DFT results

ZnF2(110), ligand transfer F* + BBr3 → Br* + BFBr2, which hands Br to a top Zn atom (originally bonded to 5 F), 1.65 nm² cell by HSE06-D3(BJ)//r2SCAN+rVV10 (remark: not checked against measurements; the product has a lower form) => reaction energy (from the separated reactants to the separated products) -0.65 eV, desorption energy of the gaseous product 0.59 eV
atomic F on the Co/Si-terminated CoSi2(110) surface, 1.2 F atoms/nm², most stable site by rev-vdW-DF2 (remark: this method missed its lab check on pure metals) => adsorption energy (F taken from gaseous HF minus ½ H2, negative if exothermic) -1.20 eV
AlN(0001) under H coverage, reaction N2H4(g) + H* → N2H3* + H2(g) (exchange with a surface group; the molecule's H atom bonds to the surface group's H atom, and the rest of the molecule stays on the surface) at a surface Al atom, 3/4 of top-layer atoms capped by H, 1.00 nm² supercell by HSE06-D3(BJ)//r2SCAN+rVV10 (remark: not checked against measurements; includes a rearrangement of the surface) => adsorption energy before reaction (negative if bound) -3.46 eV
bare m-HfO$_2$(-111) surface, one impact of a neutral 50 eV Kr atom, incidence along the surface normal, impact parameter 0.80 Å with respect to O at 1.2 Å depth and 1.59 Å with respect to Hf at 1.2 Å depth, surface temperature 0 K, depth counted downward from the top host atom by r2SCAN molecular dynamics (remark: one trajectory, not a mean) => kinetic energy of the projectile (at 35.7 fs) 19.45 eV, kinetic energy of the projectile (at 42.8 fs) 15.56 eV, kinetic energy of the projectile (at 141.3 fs) 0.22 eV, kinetic energy of the projectile (at 263.6 fs) 0.90 eV, kinetic energy of the projectile (at 372.1 fs) 1.75 eV, kinetic energy of the projectile (at 492.1 fs) 2.13 eV
rhombohedral LaAlO$_3$, substitutional N impurity at the O site, total spin moment of 1 μB in the +2 charge state and 2 μB in the +1 charge state, with a metastable structure in the +1 charge state by r²SCAN (remark: one charge is never the lowest (negative U); a lower electronic state was found; such energies were too low in their lab check) => vertical photoionization energy (electron release from charge +1) 1.91 eV, vertical emission energy if radiative (hole capture at charge +1) 2.48 eV
gaseous Rh(NMe2)2, name: bis(dimethylamido)rhodium by ωB97M-V//ωB97X-D3(BJ) (remark: spin-contaminated) => Rh 4d share of the orbital emptied by vertical ionization 46 %, N 2p share of the orbital emptied by vertical ionization 15 %
(CH3)2NNH2(ads) → CH3N(CH2)NH2(ads) + H(ads) on Mo(110) at a CO precoverage of 10.7 nm⁻², surface cell area 1.12 nm² by harmonic transition-state theory on RPBE//rev-vdW-DF2 (remark: the barrier may be too high, as the path starts above the reactants' lowest state; any barrier to entering the layer is left out; may be too fast, as any rise to the separated fragments isn't counted; further bonds break past the saddle) => log10 of the reaction probability per collision from the gas (300 °C, if the layer doesn't block it) -24.6
Ge(100)-(2×1), with one SH and one H on each dimer, and every SH on the same side of the row, band of the S-H stretch of weakly hydrogen-bonded SH bonded to Ge (2 modes per cell) at the reacting site before the step S-H* + MoO2Cl2 → S-MoO2Cl* + HCl, 1.3 nm² cell by PBEsol => mean length of the stretching bonds 1.365 Å